First-principles data

Within ωB97X-D3(BJ), the TS of the ligand exchange WH3F3(g) + SiH4(g) → WH4F2(g) + SiH3F(g) (on the singlet potential energy surface) is found to have a W-F distance (breaking bond) of 2.14 Å, a W-F Mayer bond order (breaking bond) of 0.33, a Si-H distance (breaking bond) of 1.72 Å, a Si-H Mayer bond order (breaking bond) of 0.49, a W-H distance (forming bond) of 1.89 Å and a W-H Mayer bond order (forming bond) of 0.37.

Within ωB97X-D3(BJ), the reactant complex of the gas-phase ligand exchange WOF4 + SiCl(CH3)3 → WOClF3 + SiF(CH3)3 (singlet) is found to have a W-F distance (bond that the reaction breaks) of 1.87 Å, a W-F Mayer bond order (bond that the reaction breaks) of 0.94, a Si-Cl distance (bond that the reaction breaks) of 2.13 Å, a Si-Cl Mayer bond order (bond that the reaction breaks) of 0.89, a W-Cl distance (bond that the reaction forms) of 2.83 Å and a W-Cl Mayer bond order (bond that the reaction forms) of 0.26.

the ligand-exchange pathway from WH(O)F3 + AlH3 to WH2(O)F2 + AlH2F in the gas phase was studied in ωB97X-D3(BJ), where its W-F distance (reacting bond in the first reactant) equals 1.85 Å, its W-F Mayer bond order (reacting bond in the first reactant) equals 1.03, its Hirshfeld charge on the W in the first reactant equals 0.90 e, its Al-H distance (reacting bond in the second reactant) equals 1.59 Å, its Al-H Mayer bond order (reacting bond in the second reactant) equals 0.95 and its Hirshfeld charge on the Al in the second reactant equals 0.49 e.

Within ωB97X-D3(BJ), a ligand-transfer intermediate in the gas-phase reaction WOF4 + In(CH3)3 → WO(CH3)F3 + In(CH3)2F (singlet state, after bond formation but before bond cleavage) is found to have a W-F distance (bond that the reaction breaks) of 1.93 Å, a W-F Mayer bond order (bond that the reaction breaks) of 0.73, a In-C distance (bond that the reaction breaks) of 2.27 Å, a In-C Mayer bond order (bond that the reaction breaks) of 0.66, a W-C distance (bond that the reaction forms) of 2.59 Å and a W-C Mayer bond order (bond that the reaction forms) of 0.36.